Simulation summary

Crystal  Symmetry  System  Method  E_vac − E_F [eV]
HfTaAu  P4/nmm  (100) surface, 6.9 Å film  DFT (r2SCAN)  3.80